DFT results

With r2SCAN, we obtain for orthorhombic Sc8Te3Se in Amm2, #38 a volume of 21.9 A^3/atom.

Calculations on monoclinic Bi4SeS3Cl4 in Pm, #6 with rev-vdW-DF2 yield a volume of 26.4 A^3/atom.

With PBEsol+D3(BJ), we obtain for monoclinic Zn2HgCdSe4 in Pm, #6 a volume of 25.2 A^3/atom.

With PBEsol, we obtain for Fe2CrMn in Immm a volume of 10.8 A^3/atom.

With SevenNet-0 (machine-learned potential), we obtain for monoclinic PbHgMg4Se4Te2 in Cm, #8 a volume of 31.5 A^3/atom.

With mBEEF, we obtain for tetragonal YbHBr in P4/nmm, #129 a volume of 20.4 A^3/atom.

Calculations on monoclinic SrCd2SbBi in Cm, #8 with PET-OMat-S (machine-learned potential) yield a volume of 32.6 A^3/atom.

With EAM (force field), we obtain for orthorhombic Ni4TiZr in Cmmm, #65 (remark: doubtful: it relaxed to a cell whose proportions differ from the given one's by over 8%) a volume of 13.3 A^3/atom.

With MACE-MPA-0 (machine-learned potential), we obtain for rhombohedral ZnNiIrBa in R3m, #160 a volume of 22.5 A^3/atom.

With HSE06, we obtain for hexagonal La2RbCsO4 in P-6m2, #187 a volume of 20.4 A^3/atom.

With r2SCAN, we obtain for monoclinic Fe2AsPSe2 in P21, #4 a volume of 15.1 A^3/atom.

Calculations on orthorhombic Ni3W2MoP3 in Amm2, #38 with MACE-MPA-0 (machine-learned potential) yield a volume of 12.1 A^3/atom.